Computed values

Compound  System  Theory  Remark  Result
3C-SiC  Sn-on-C substitution, neutral, 1e20 defects/cm³  PBEsol (partly with r²SCAN force constants) + T-matrix and Boltzmann transport  the same calculation in r2SCAN missed its lab check  avg. phonon-defect scattering rate (ΔM only, f = 2 THz) 1.5 ns⁻¹; avg. phonon-defect scattering rate (ΔM only, f = 3 THz) 13 ns⁻¹; avg. phonon-defect scattering rate (ΔM only, f = 4 THz) 120 ns⁻¹; avg. phonon-defect scattering rate (ΔM only, f = 6 THz) 220 ns⁻¹; avg. phonon-defect scattering rate (ΔM only, f = 8 THz) 75 ns⁻¹; avg. phonon-defect scattering rate (ΔM only, f = 12 THz) 86 ns⁻¹
amorphous 1:3:2 indium-gallium-zinc oxide  O atom (bonded to 2 Ga and 1 Zn; 2.44 Å from the defect) at interstitial H (charge +1; as a hydroxyl; nearest metals Ga at 2.4 Å, Zn at 2.5 Å, Zn at 2.8 Å, Zn at 2.9 Å and Zn at 2.9 Å)  r2SCAN  such values missed their lab check; a learned potential made the glass  ¹⁷O quadrupole coupling constant (C_Q) 5.28 MHz; quadrupole asymmetry parameter η 0.18
amorphous Ga-Zn oxide (Ga:Zn = 5:1)  O atom (bonded to 2 Ga and 1 Zn; to 3 Ga without the defect; 2.82 Å from the defect) at an O vacancy holding one H (charge +1; as H on metal; the missing O was bonded to 2 Ga and 1 Zn; nearest metals Ga at 1.9 Å, Ga at 2.0 Å, Ga at 3.2 Å, Ga at 3.3 Å and Zn at 3.5 Å)  LAK on r²SCAN geometries  such values missed their lab check; a learned potential made the glass  ¹⁷O quadrupole coupling constant (C_Q) 5.10 MHz
second intermediate in the aqueous cleavage of the Si-O bond of Si(OH)3-OSiH3 (a cluster model of SiO2) by water (helped by acetic acid)  3 further explicit waters, etchant at 1 mol/L, associative path; at this point: adduct  B3LYP-D4/C-PCM  -  Si–O(leaving group) distance 1.774 Å
4-layer stack of BN in Ab Bc Cb Ba stacking  sites lettered from the bottom, anions in capitals  rev-vdW-DF2  not checked against measurements  VBM relative to the vacuum level above -5.762 eV; E$_{CBM}$ − E$_{vac}$ (top side) -1.633 eV
Cl⁻ production by DEA to gas-phase MgCl(OH) with Mg(OH) as the neutral fragment  -  r²SCAN-D4//ωB97X-D3(BJ)  not checked against measurements  0 K thermochemical threshold energy 1.16 eV
α-cristobalite SiO2(101) with 4.9 single silanols per nm²  band of the bend of OH bonded to Hf and Si (one mode per cell) at the reacting site after the step Hf-O-H* + SiCl4 → Hf-O-SiCl3* + HCl (earlier: HfCl4 binds at O-H and loses Cl as HCl, then H2O replaces the grafted group's Cl with OH, releasing HCl (three times)), 1.6 nm² cell  r²SCAN+rVV10  such values missed their lab check in r2SCAN+rVV10; the product may have lower forms  harmonic frequency ω 1018 1/cm
Cu(111) (clean) vs. a-SiO$_{2}$ (4.1 OH nm⁻²)  initial uptake of Hf(NO3)4 after the inhibitor aniline (100 Pa; a full layer wherever it stays), precursor at 10 Pa  transition-state theory on optB88-vdW//r²SCAN+rVV10 (no better than guessing on published processes)  r2SCAN+rVV10 missed its lab check on sticking probabilities; first steps on ideal surfaces, not a film's selectivity; one patch of a glass that a learned potential made; the limits are for a further step that takes 1 s or no time; the slab has a lower form; this approach missed its lab check on selectivity; uptake on Cu(111) is rough  lower limit of log_10[R$_{uptake}$(Cu(111))/R$_{uptake}$(SiO$_{2}$)] at 150 °C 0.0; upper bound of log_10(r_Cu(111)/r_SiO$_{2}$), r = uptake rate, at 150 °C 1.5
gaseous tris(acetylacetonato)indium (In(acac)3)  C atom (bonded to O and 2 C; one of 6 alike), isolated molecule  RPBE ΔSCF on r²SCAN+rVV10 geometries  its lab check passed, but lacked some of these elements  E$_{B}$(C 1s) (E$_{vac}$ = 0, calibrated to one experimental line) 291.99 eV; XPS chemical shift of C 1s vs. C bonded to 4 H in CH$_{4}$(g) 1.14 eV
cubic BAs  Na-on-B substitution, with the pure elements as reservoirs  HSE06  not converged with the cell's size; not checked against measurements  E$_{form}$ (E$_{F}$ at midgap) 5.05 eV; ground-state defect charge for E$_{F}$ − E$_{V}$ = E$_{g}$/2 0.00 e; defect formation energy at the valence band maximum (q = 0) 5.05 eV
Ti(CH$_{3}$CH(CH$_{3}$)OH)(NH$_{2}$)* → Ti(NH$_{2}$)* + CH$_{3}$CH(CH$_{3}$)OH* on the N/Ti-terminated TiN(100) surface  -  harmonic transition-state theory on optB88-vdW//rev-vdW-DF2  the same calculation in rev-vdW-DF2 missed its lab check on barriers; only an estimate, as no saddle converged; a reactant or product has no intact minimum  log10(k$_{rev}$/s⁻¹) at 300 °C, per site at unit coverages 10.9
bare C54 TiSi$_{2}$(001) surface  reaction Ru(tmm)(CO)3 → Ru(CO)3* + tmm* (Ru(tmm)(CO)3 = tricarbonyl(trimethylenemethane)ruthenium) at a full inhibitor layer of bis(dimethylamino)dimethylsilane (bound by SiMe2(NMe2)2 → SiC4H12N* + C2H6N*; 1.3 per nm²), less one molecule per cell,, 1.57 nm² cell  optB88-vdW//r²SCAN+rVV10  not checked against measurements; other bonds change too; the slab has a lower form  E(adsorbed products) − E(separated reactants) -3.12 eV
ZrO$_{2}$:Ge (Pca2₁, Ge on 9.38% of cation sites)  stress-free, one quasi-random Zr29Ge3O64 cell, uniform polarization reversal with the polar and spacer layers swapping roles  PBEsol  not checked against measurements; the polar phase is strongly distorted  polarization reversal barrier 7.1 meV per formula unit; energy of the polarization-reversed state with respect to the starting state, for a fixed dopant arrangement -0.9 meV per formula unit; ferroelectric polarization P$_{s}$ along c, half of the total reversal 2P_s 39.2 μC/cm²
clean Si(001)-2×1  reaction SiH4(g) → SiH3* + H* (dissociative adsorption) at neighbouring atoms of two dimers in one row (bare Ge and bare Ge), 2.36 nm² cell  transition-state theory on r²SCAN+rVV10  this method missed its lab check on barriers; a state with two lone dangling bonds may have a lower, spin-polarized form  lg(k/s⁻¹), adsorbed state → TS, at 800 °C 9.7
a-Al$_{2}$O$_{3}$ (7.2 OH/nm²)  isopropoxodimethylaluminium adsorbed on a full inhibitor layer of acetic acid (bound by AcOH + OH* → C2H3O2* + H2O; 5.4 per nm²), less one molecule per cell,, 1.11 nm² cell, gas at 10 Pa  transition-state theory on r²SCAN+rVV10  not checked against measurements; one patch of a glass that a learned potential made; the reference layer relaxed to a lower form; the slab has a lower form; with estimated vibrations  log10(θ) at adsorption-desorption equilibrium for the intact molecule, 250 °C, reactions ignored -1.3
m-HfO$_{2}$ (010) slab in vacuum (P21/c, 6 cation layers)  with 1 × (O replaced by 2 F) on each face per 26 Å² cell  PBEsol on r²SCAN+rVV10 geometries  not checked against measurements  specific surface energy (mean of both faces, relative to the crystal and free HF and H2O at 0 K) 0.31 J/m2; relative energy ΔE with the bulk m-phase (P21/c) and isolated HF and H$_{2}$O at 0 K as reference states 83.8 meV per cation; reaction energy relative to the bare film per O replaced by 2 F, consuming HF and releasing H$_{2}$O (negative if favorable) -1.928 eV; abs. face-to-face vacuum-level offset 0.00 eV